Simulation summary

Zr2Ga in I4/mcm was studied in PBEsol, quasi-harmonic to first order, where its mean linear thermal expansivity at room temperature calculated with the PBEsol functional equals 9.5 ppm/K, its average linear thermal expansion coefficient from 300 to 1000 K calculated with PBEsol equals 10.2 ppm/K, its average Grüneisen parameter at room temperature (PBEsol) equals 1.57 and its thermal pressure coefficient αK_T at room temperature (PBEsol) equals 3.23 MPa/K.